Computed values

r2SCAN with HSE06 band edges gives a native sulfur interstitial (S_{i}) in vysotskite (PdS) (in the growth that favours it most) a formation energy ΔEf with the Fermi level at the center of the bandgap of 1.30 eV.

r2SCAN meta-GGA gives a (10-14)-oriented surface of alpha-NaAsF6 (F-terminated, with F beneath) an energy of occupied surface states above the valence band maximum of 0.67 eV and a direction-averaged surface stress (tensile positive) of 0.2 N/m.